Computed values

Calculations on tricarbonyl(2,3-dimethylbutadiene)ruthenium adsorbed on bare Mo(110) (1.12 nm² cell) with r2SCAN+rVV10 yield an adsorption energy for molecular (undissociated) adsorption, negative if favorable of -5.60 eV.

Calculations on bis(ethylcyclopentadienyl)ruthenium adsorbed on a full inhibitor layer of (dimethylamino)trimethylsilane (bound by SiMe3(NMe2) + H* → SiC3H9* + C2H7N; 2.0 per nm²) on β-Si3N4(0001) with 6.0 OH and 6.0 NH per nm² (1.50 nm² cell) with rev-vdW-DF2//r2SCAN+rVV10 (remark: not checked against measurements; the slab has a lower form) yield an adsorption energy for molecular (undissociated) adsorption, negative if favorable of -0.56 eV.

Calculations on Mo(CO)6 adsorbed on a full inhibitor layer of acetic acid (bound by AcOH + OH* → C2H3O2* + H2O; 3.4 per nm²), less one molecule per cell, on amorphous SiO2 surface with an OH density of 4.1 nm⁻² (1.45 nm² of surface per supercell) with rev-vdW-DF2//r2SCAN+rVV10 (remark: not checked against measurements; one patch of a glass that a learned potential made; the slab has a lower form) yield an adsorption energy for molecular (undissociated) adsorption, negative if favorable of -0.51 eV.

With r2SCAN+rVV10, we obtain for tetrakis(dimethylamido)hafnium adsorbed on a full inhibitor layer of iodoethane (bound by EtI → C2H5* + I*; 1.7 per nm²) on amorphous HfO2 surface with an OH density of 6.7 nm⁻² (1.19 nm² of surface per supercell) (remark: not checked against measurements; crowded by its periodic images; includes a rearrangement of the surface; one patch of a glass that a learned potential made) an adsorption energy for molecular (undissociated) adsorption, negative if favorable of -0.97 eV.

With ωB97M-V//r2SCAN+rVV10, we obtain for MoO2Cl2 adsorbed on amorphous Ta2O5 surface with an OH density of 4.7 nm⁻² (1.27 nm² of surface per supercell) (remark: not checked against measurements; includes a surface proton's move; one patch of a glass that a learned potential made; the slab has a lower form) an adsorption energy for molecular (undissociated) adsorption, negative if favorable of -1.62 eV.

With optB88-vdW//r2SCAN+rVV10, we obtain for MoO2Cl2 adsorbed on a full inhibitor layer of pyridine (bound by pyridine → pyridine*; 0.9 per nm²) on amorphous Al2O3 surface with an OH density of 7.2 nm⁻² (1.11 nm² of surface per supercell) (remark: not checked against measurements; one patch of a glass that a learned potential made; the slab has a lower form) an adsorption energy for molecular (undissociated) adsorption, negative if favorable of -1.74 eV.

With r2SCAN+rVV10, we obtain for (cyclopentadienyl)tris(dimethylamido)hafnium adsorbed on a full inhibitor layer of aniline (bound by aniline → C6H6N* + ½ H2; 2.0 per nm²) on bare W(110) (1.48 nm² cell) (remark: not checked against measurements; its electronic state is in doubt) an adsorption energy for molecular (undissociated) adsorption, negative if favorable of -1.12 eV.

With optB88-vdW//r2SCAN+rVV10, we obtain for (2,4-dimethylpentadienyl)(ethylcyclopentadienyl)ruthenium adsorbed on a full inhibitor layer of butylphosphonic acid (bound by BuPO3H2 → PC4H10O3* + ½ H2; 5.7 per nm²) on bare Ru(0001) (1.57 nm² cell) (remark: not checked against measurements; the reference layer relaxed to a lower form) an adsorption energy for molecular (undissociated) adsorption, negative if favorable of -0.79 eV.

With optB88-vdW//r2SCAN+rVV10, we obtain for bis(cyclopentadienyl)dihydridomolybdenum adsorbed on a full inhibitor layer of bis(dimethylamino)dimethylsilane (bound by SiMe2(NMe2)2 → SiC4H12N* + C2H6N*; 1.1 per nm²), less one molecule per cell, on clean (100) surface of TiN (1.78 nm² of surface per supercell) (remark: not checked against measurements) an adsorption energy for molecular (undissociated) adsorption, negative if favorable of -1.97 eV.

Calculations on butanethiol adsorbed on hydroxylated hexagonal La2O3(0001) (10.0 OH/nm²) (1.20 nm² of surface per supercell) with ωB97M-V//r2SCAN+rVV10 (remark: not checked against measurements; includes a rearrangement of the surface; the slab has a lower form; the surface has many forms, and lower ones may exist) yield an adsorption energy for molecular (undissociated) adsorption, negative if favorable of -0.74 eV.

Calculations on HfCl4 adsorbed on a full inhibitor layer of trichloro(propyl)silane (bound by Si(nPr)Cl3 → SiC3H7Cl2* + Cl*; 2.0 per nm²) on bare Cu(111) (1.48 nm² cell) with optB88-vdW//r2SCAN+rVV10 (remark: not checked against measurements; the adsorbed precursor has a lower state, perhaps behind a barrier) yield an adsorption energy for molecular (undissociated) adsorption, negative if favorable of -0.58 eV.

With HSE06-D3(BJ)//r2SCAN+rVV10, we obtain for bis(ethylcyclopentadienyl)ruthenium adsorbed on a full inhibitor layer of (dimethylamino)trimethylsilane (bound by SiMe3(NMe2) + H* → SiC3H9* + C2H7N; 3.4 per nm²) on amorphous InGaZnO4 surface with an OH density of 6.9 nm⁻² (1.16 nm² of surface per supercell) (remark: not checked against measurements; crowded by its periodic images; one patch of a glass that a learned potential made; the slab has a lower form) an adsorption energy for molecular (undissociated) adsorption, negative if favorable of -0.77 eV.

Calculations on MoOCl4 adsorbed on AlN(0001), with NH2 on three in four of the top Al atoms and NH3 on the rest (1.00 nm² cell) with rev-vdW-DF2//r2SCAN+rVV10 (remark: not checked against measurements; an electron probably moves on adsorption; the adsorbed molecule is an ion; the polar slab has an unscreened field) yield an adsorption energy for molecular (undissociated) adsorption, negative if favorable of -0.75 eV.

With rev-vdW-DF2//r2SCAN+rVV10, we obtain for tetrakis(ethylmethylamido)hafnium adsorbed on OH-covered Cu2O(100) (5.6 bridging OH per nm²), a model for native Cu oxide (1.43 nm² of surface per supercell) (remark: not checked against measurements) an adsorption energy for molecular (undissociated) adsorption, negative if favorable of -1.11 eV.

With optB88-vdW//r2SCAN+rVV10, we obtain for butanethiol adsorbed on amorphous TiO2 with 4.1 OH per nm² (1.46 nm² cell) (remark: not checked against measurements; one patch of a glass that a learned potential made) an adsorption energy for molecular (undissociated) adsorption, negative if favorable of -1.23 eV.

With HSE06-D3(BJ)//r2SCAN+rVV10, we obtain for RuO4 adsorbed on hydroxylated wurtzite ZnO(0001) (5.6 bridging OH/nm²) (1.08 nm² of surface per supercell) (remark: not checked against measurements; includes a rearrangement of the surface; the polar slab has an unscreened field) an adsorption energy for molecular (undissociated) adsorption, negative if favorable of -0.98 eV.

With rev-vdW-DF2//r2SCAN+rVV10, we obtain for bis(ethylcyclopentadienyl)ruthenium adsorbed on a full inhibitor layer of 3-hexyne (bound by hexyne + H* → C6H11*; 3.0 per nm²) on hydroxylated m-ZrO2(-111) with 4.5 bridging OH/nm² (1.33 nm² of surface per supercell) (remark: not checked against measurements) an adsorption energy for molecular (undissociated) adsorption, negative if favorable of -0.65 eV.